{"formula": "amorphous InGaZnO4", "case": "In atom (bonded to 5 O; 3.38 Å from the defect) at an O vacancy holding one H (charge -1; as H on metal; the missing O was bonded to 2 In and 1 Ga; nearest metals Ga at 2.1 Å, Ga at 2.3 Å, In at 2.6 Å, In at 2.8 Å and In at 3.5 Å)", "xc": "HSE06 on r2SCAN geometries", "remark": "such values missed their lab check, which had only other elements; a learned potential made the glass; it may ionize in a larger cell; metals trap two of the electrons, and in HSE06 such forms are almost never as stable as charge +1", "¹¹⁵In quadrupolar coupling constant C_Q [MHz]": -251}
{"formula": "a-In₂O₃", "case": "In atom (bonded to 5 O at 2.05 to 2.32 Å), melt-quench model no. 2, without defects", "xc": "r2SCAN with semicore states", "remark": "such values missed their lab check, which had only other elements; a learned potential made the glass; the sign means little, as η is near 1", "¹¹⁵In quadrupolar coupling constant C_Q [MHz]": 346}
{"formula": "amorphous phase of In-Ga-Zn-O with 10:1:1 cation stoichiometry", "case": "In atom (bonded to 5 O; to 6 O without the defect; 2.84 Å from the defect) at an O vacancy holding one H (charge +1; as H on metal; the missing O was bonded to 3 In and 1 Zn; nearest metals In at 2.1 Å, In at 2.2 Å, Zn at 2.4 Å, In at 2.8 Å and In at 3.4 Å)", "xc": "r²SCAN", "remark": "such values missed their lab check, which had only other elements; a learned potential made the glass", "¹¹⁵In quadrupolar coupling constant C_Q [MHz]": -320, "η (EFG)": 0.47}
{"formula": "amorphous phase of In-Ga-Zn-O with 2:1:1 cation stoichiometry", "case": "In atom (bonded to 5 O; 3.41 Å from the defect) at interstitial H (charge -1; as H on metal; nearest metals In at 1.7 Å, Zn at 2.3 Å, Ga at 3.0 Å, In at 3.4 Å and In at 3.4 Å)", "xc": "HSE06 on r2SCAN geometries", "remark": "such values missed their lab check, which had only other elements; a learned potential made the glass; usually not the lowest form at this charge; the sign means little, as η is near 1", "¹¹⁵In quadrupolar coupling constant C_Q [MHz]": -98}
{"formula": "amorphous phase of In-Ga-Zn-O with 4:2:3 cation stoichiometry", "case": "In atom (with a share of the trapped electrons; neighbours O at 2.08, 2.11 and 2.13 Å; nearest metal Zn at 2.63 Å; 3.43 Å from the defect) at interstitial H (charge -1; as a hydroxyl; nearest metals Zn at 2.3 Å, Zn at 2.3 Å, Zn at 2.5 Å, In at 2.7 Å and In at 3.1 Å)", "xc": "HSE06 on r2SCAN geometries", "remark": "such values missed their lab check, which had only other elements; a learned potential made the glass; it may ionize in a larger cell; metals trap two of the electrons, and in HSE06 such forms are almost never as stable as charge +1", "¹¹⁵In quadrupolar coupling constant C_Q [MHz]": 179, "η (EFG)": 0.79}
{"formula": "amorphous In-Ga-Zn oxide (In:Ga:Zn = 3:1:2)", "case": "In atom (bonded to 6 O at 2.13 to 2.56 Å), defect-free, quenched sample 3", "xc": "r2SCAN with semicore states", "remark": "such values missed their lab check, which had only other elements; a learned potential made the glass", "¹¹⁵In quadrupolar coupling constant C_Q [MHz]": 196}
{"formula": "amorphous In-Ga oxide (In:Ga = 3:1)", "case": "In atom (bonded to 5 O at 2.05 to 2.19 Å), defect-free, quenched sample 3", "xc": "HSE06 on r2SCAN geometries", "remark": "such values missed their lab check, which had only other elements; a learned potential made the glass", "¹¹⁵In quadrupolar coupling constant C_Q [MHz]": 282}